{"formula": "the gas-phase ion-pair formation e⁻ + GeH2(NCMe) → GeH2⁻ + MeCN⁺ + e⁻", "case": "NCMe: acetonitrile", "xc": "CCSD(T)//ωB97X-D3(BJ)", "remark": "not checked against measurements", "thermochemical onset at 0 K [eV]": 11.71}
{"formula": "gas-phase dissociative ionization e⁻ + TMDSO → CH3SiHOSiH(CH3)2 + CH3⁺ + 2 e⁻", "case": "parent molecule: 1,1,3,3-tetramethyldisiloxane", "xc": "B2GP-PLYP-D3(BJ)//ωB97X-D3(BJ)", "remark": "not checked against measurements", "thermochemical onset at 0 K [eV]": 13.65}
{"formula": "gas-phase ion-pair formation e⁻ + TaMeCl4 → TaMeCl3⁺ + Cl⁻ + e⁻", "xc": "B2GP-PLYP-D3(BJ)//ωB97X-D3(BJ)", "remark": "not checked against measurements", "thermochemical onset at 0 K [eV]": 7.14}
{"formula": "dissociative attachment process e + SnHBr → H⁻ + SnBr in the gas phase", "xc": "B2GP-PLYP-D3(BJ)//ωB97X-D3(BJ)", "remark": "not checked against measurements", "thermochemical onset at 0 K [eV]": 1.89}
{"formula": "reaction InHFCl(g) + e⁻ → InFCl⁻(g) + H(g)", "xc": "ωB97M-V//ωB97X-D3(BJ)", "remark": "not checked against measurements", "thermochemical onset at 0 K [eV]": -0.34}
{"formula": "the gas-phase dissociative electron attachment e⁻ + Hf(NMe2)2(NEtMe) → Hf(NMe2)(NEtMe) + NMe2⁻", "xc": "PBE0-D3(BJ)//ωB97X-D3(BJ)", "remark": "not checked against measurements", "thermochemical onset at 0 K [eV]": 3.46}
{"formula": "gas-phase EI fragmentation GeClBr + e⁻ → [GeBr]⁺ + Cl + 2e⁻", "xc": "ωB97M-V//ωB97X-D3(BJ)", "remark": "not checked against measurements", "thermochemical onset at 0 K [eV]": 11.28}
{"formula": "the gas-phase dissociative ionization e⁻ + ZnFCl → ZnCl + F⁺ + 2 e⁻", "xc": "r²SCAN-D4//ωB97X-D3(BJ)", "remark": "not checked against measurements", "thermochemical onset at 0 K [eV]": 22.64}